* γ-InSe (R3m) with 2 at.% of the In sublattice occupied by Cd (3.4×10^20 cm^-3), bulk layered crystal, periodic array of neutral dopants, site beside 3 Se and 1 In (in its layer's upper half, along z), at the undoped r2SCAN+rVV10 lattice, site symmetry 3m, no spin-orbit coupling: TASK on r2SCAN+rVV10 geometries (remark: the same calculation in HSE06 missed its lab check; another form is close in energy, and other methods may prefer it) computed Eg(charged) − Eg(neutral) for the undoped host with as many holes in jellium 0.011 eV, optical gap widening in a charged cell of the undoped host with as many holes and a uniform negative background 0.478 eV, optical effective mass for the same hole doping modelled by a uniform neutralising background instead of dopants 0.528 m_e, unscreened plasma energy of the pristine host with as many holes and a uniform compensating background charge 0.942 eV
* amorphous Ga-Zn-O with Ga:Zn = 1:1, O atom (bonded to 2 Ga and 1 Zn; 3.11 Å from the defect) at interstitial H (charge -1; as a hydroxyl; nearest metals Ga at 2.3 Å, Zn at 2.4 Å, Zn at 2.6 Å, Zn at 2.7 Å and Zn at 2.9 Å): r²SCAN (remark: such values missed their lab check; a learned potential made the glass; metals trap two of the electrons) NQCC C_Q for ¹⁷O 4.97 MHz, electric-field-gradient (EFG) asymmetry η 0.14
* Si0.5Ge0.5(100)-(2×1), with one H on each dimer atom, etch step (*Ge)2(*SiH)Ge• + CF4(g) → (*Ge)2(*SiH)GeF + CF3(g) (the dangling bond taking F from CF4), 1.22 nm² cell: HSE06-D3(BJ)//r2SCAN+rVV10 (remark: this method missed its lab check on barriers; one random arrangement of the alloy; semilocal DFT tends to lower or remove radicals' barriers) activation energy from the adsorbed state 1.76 eV, ΔETS vs. isolated reactants 1.62 eV, reverse barrier from the adsorbed products 1.01 eV, max(E_later − E_earlier) over all pairs of states on the reaction pathway, desorption included 1.76 eV
* Si(100)-2×1 fully terminated by H–Si–Si–H dimers, reaction Si-H* + Al(acac)3 → Si-Al(acac)2* + Hacac (ligand exchange on a hydrogen-ended surface), 1.18 nm² cell: r2SCAN+rVV10 outward dipole moment change Δμ per cell after the reaction step, relative to the surface before it, excluding any gas-phase product 0.84 e Å
* amorphous In-Ga-O with In:Ga = 2:1, O atom (bonded to 1 In and 2 Ga; 3.89 Å from the defect) at an O vacancy holding one H (charge -1; as H on metal; the missing O was bonded to 4 In; nearest metals In at 2.1 Å, In at 2.2 Å, In at 2.3 Å, In at 2.4 Å and Ga at 2.7 Å): r²SCAN (remark: such values missed their lab check; a learned potential made the glass; it may ionize in a larger cell; metals trap two of the electrons, and in HSE06 such forms are almost never as stable as charge +1) NQCC C_Q for ¹⁷O 4.44 MHz, electric-field-gradient (EFG) asymmetry η 0.34
* a single Co adatom on Al(111) with Ga in a quarter of its top layer: PBEsol (remark: not checked against measurements; a lower route may have been missed; the adatom is metastable, as it's lower once it enters or rearranges the surface; functionals disagree on its spin; the added element's arrangement is assumed) Ea for exchange with a surface atom 0.214 eV
* the reaction H2O* → OH* + H* on Ru(0001) precovered with 6.9 CH3 per nm², 1.02 nm² cell: harmonic transition-state theory on optB88-vdW//rev-vdW-DF2 (remark: the same calculation in rev-vdW-DF2 missed its lab check on clean surfaces' barriers) decadic logarithm of the forward rate coefficient in s⁻¹ at 200 °C 8.2, decadic logarithm of the forward rate coefficient in s⁻¹ at 300 °C 8.9, decadic logarithm of the forward rate coefficient in s⁻¹ at 400 °C 9.5, log10 kb (s⁻¹ per site, unit coverages) at 300 °C 6.5
* amorphous Ga2O3 (a-Ga2O3), O atom (neighbours Ga at 1.82 Å (which has 4 O), Ga at 1.94 Å (5 O), Ga at 1.98 Å (6 O); 2.28 Å from the defect) at an O vacancy (charge +2; the missing O was bonded to 3 Ga; nearest metals Ga at 2.1 Å, Ga at 2.1 Å, Ga at 2.2 Å, Ga at 3.1 Å and Ga at 3.1 Å): r2SCAN with a full core hole (remark: such values missed their lab check; a learned potential made the glass) shift in the O K-edge absorption threshold with respect to the same atom without the defect -0.16 eV, shift of the intensity-weighted mean energy of the O K-edge absorption vs. the same atom with the defect absent -0.26 eV
* amorphous In-Ga-O with In:Ga = 3:1, In atom (bonded to 6 O at 2.10 to 2.46 Å), defect-free, quenched sample 5: HSE06 on r2SCAN geometries (remark: such values missed their lab check, which had only other elements; a learned potential made the glass; the sign means little, as η is near 1) C_Q(¹¹⁵In) 209 MHz
* gaseous MoCpCl, name: chloro(cyclopentadienyl)molybdenum: binary-encounter-Bethe (BEB) theory on G0W0 levels//ωB97X-D3(BJ) (remark: not checked against measurements) peak total electron-impact ionisation cross-section 22.0 Å², electron energy at which the ionization cross section peaks 68 eV
* OH-terminated 4H-SiC(0001), one OH per outermost Si atom, ordered monolayer of the silanetriol C12H25F3O3Si (O-H* + R-Si(OH)3 → O-Si(OH)2R* + H2O, R = 12,12,12-trifluorododecyl), 3.49 molecules per nm², 2 per cell: BEEF-vdW on rev-vdW-DF2 geometries (remark: this kind of calculation missed its lab check; on the hexagonally stacked one of this polytype's two terraces; such changes were mostly too negative; the silanes aren't cross-linked; the uncoated slab has two close forms, which differ in work function) ΔΦ (vacuum level shift, no band bending) 2.13 eV
* near-interface C_O plus H in an a-SiO2/a-InGaZnO4 stack, 1.2 Å into the amorphous SiO2 from interface 1: HSE06 (remark: one site in one model; the passivant doesn't stay bonded at the defect) spin-only total magnetic moment of the supercell, charge state +7 0.00 μ_B
* α-Al2O3 in R-3c, Ga on Al's site next to Ga on Al's site, charge -1, spin 1/2, about C1 symmetry, nucleus: O with 3 Al at 1.81 to 1.92 Å and 1 Ga at 1.98 Å, 1.98 Å from the atom with the most spin: r2SCAN on HSE06 geometries (remark: this charge is never the stable one) ¹⁷O quadrupolar coupling constant CQ 1.85 MHz, site spin magnetisation (Voronoi-cell integration) 0.099 electrons
* an O vacancy with added S near the interface of amorphous HfO2 on amorphous SiO2, 1.2 Å into the amorphous HfO2 from interface 1: HISS (remark: one site in one model; a nearby site is lower; a lower state of another sort isn't counted; a lower structure may be missing; the passivant doesn't stay bonded at the defect; includes a wider rearrangement of the stack; an unsure charge correction; not checked against measurements) E_bind of S (isolated-atom reference, positive = stable against loss of the atom), EF at the amorphous HfO2 VBM 12.31 eV
* reaction Ni(iPr-amd)2* → Ni(CH3CH(CH3)NC(CH2)NCH(CH3)CH3)(iPr-amd)* + H* on Ni/Si-terminated NiSi(111) precovered with 3.9 CH3 per nm², 1.54 nm² cell, iPr-amd: N,N'-diisopropylacetamidinate: harmonic transition-state theory on optB88-vdW//rev-vdW-DF2 (remark: the same calculation in rev-vdW-DF2 missed its lab check on clean surfaces' barriers; an adsorbed state may be short-lived; the surface itself rearranges; the layer rearranges into a higher form than its reference, and a lower one may exist; may be too fast, as any rise to the separated fragments isn't counted) decadic logarithm of the forward rate coefficient in s⁻¹ at 200 °C -8.4, decadic logarithm of the forward rate coefficient in s⁻¹ at 300 °C -5.6, decadic logarithm of the forward rate coefficient in s⁻¹ at 400 °C -3.7
* the reaction N2H4* → NH2NH* + H* on Mo(110) precovered with 2.7 N(CH3)2 per nm², 1.12 nm² cell: harmonic transition-state theory on rev-vdW-DF2 (remark: this method missed its lab check on clean surfaces' barriers) decadic logarithm of the forward rate coefficient in s⁻¹ at 200 °C 9.7, decadic logarithm of the forward rate coefficient in s⁻¹ at 300 °C 10.2, decadic logarithm of the forward rate coefficient in s⁻¹ at 400 °C 10.6, log10 kb (s⁻¹ per site, unit coverages) at 300 °C -3.0
* the product complex of the gas-phase ligand exchange TaH3I2 + SiH4 → TaH4I + SiH3I, singlet: ωB97X-D3(BJ) Ta-I internuclear distance for the bond broken in going from reactants to products 2.88 angstrom, Mayer bond order of the Ta–I bond broken in the reaction 0.45, Si-H internuclear distance for the bond broken in going from reactants to products 1.83 angstrom, Mayer bond order of the Si–H bond broken in the reaction 0.33, Ta–H distance (bond formed in the reaction) 1.80 angstrom, Mayer bond order of the Ta–H bond formed in the reaction 0.59
* polar orthorhombic (Pca21) Hf0.5Zr0.5O2 with Sc on 3.12% of the cation sites and F on 1.56% of the anion sites, stress-free, one quasi-random Zr16Hf15ScO63F cell, uniform polarization reversal with the polar and spacer layers swapping roles: LDA (remark: not checked against measurements; the band's highest image may be no saddle; another path to the same state is lower) activation barrier for ferroelectric switching 147.6 meV per formula unit
* Y2O3(111) (bixbyite, clean surface), C atom (in C5H7O2; bonded to H and 2 C) of reacted acetylacetone (enol) (split into C5H7O2 (on Y) and H (on O)), coverage 0.52 per nm²: HSE06 ΔSCF on r2SCAN+rVV10 geometries (remark: its lab check passed, but had no case like this; other products may be lower) EB(C 1s) (adsorbate-free surface E_vac = 0, calibrated to one experimental line) 289.40 eV
* wurtzite AlN in P63mc, Li on Al's site next to Mg on Al's site, in its lowest form at each charge: DD-r2SCAN (remark: the pair may not be bound; not checked against measurements) ε(−2/−1) − Ev 2.14 eV, pressure dependence of the (-1/-2) level above EV, d(ET − EV)/dP -2 meV/GPa, rate of change with pressure of EC − ET for the (-1/-2) level 46 meV/GPa
* GeH4 adsorbed on bare InP(110), coverage 0.68 per nm², intact: r2SCAN+rVV10 slab deformation energy 0.01 eV, adsorbate preparation energy 0.02 eV, interaction energy of the deformed adsorbate and surface -0.40 eV, nonlocal correlation contribution to the adsorption energy (dispersion) -0.16 eV, adsorption-induced change in zero-point energy 0.02 eV, highest harmonic ν̃ of the adsorbate 2191 cm⁻¹
* La on Ti's site in amorphous TiSi, mean over sites: r²SCAN (remark: not checked against measurements; a learned potential made the glass; only 2 sites gave a value; sites were chosen for an easy hop of the host's atom) activation barrier for a jump into an adjacent vacant Ti site 0.54 eV
* F⁻-induced Si–Ge bond scission in the SiGe model cluster SiF3-Ge(GeH3)3 in water, 3 further explicit waters, etchant at 1 mol/L, associative path: ωB97M-V/SMD//B3LYP-D4 (remark: this method missed its lab check) fourth-intermediate Gibbs energy measured from the separated reactants, with the bond broken and a new group on the center, 25 °C -3.4 kJ mol⁻¹, Gibbs energy of the hydrogen-transfer transition state TS5 referenced to infinitely separated reactants at 25 °C -0.7 kJ mol⁻¹, ΔG of the product complex vs. separated reactants (25 °C) -107.0 kJ mol⁻¹
* Mo on the Ti site at the (113) twin boundary in C54 TiSi2, substituting for Ti 2.0 Å from the boundary plane, one solute atom per 0.72 nm², with a the shortest axis and c the longest: r²SCAN (remark: not checked against measurements) bulk-to-segregation-site energy difference for the solute, substitutional in bulk TiSi2 as reference (negative = exothermic segregation) 0.34 eV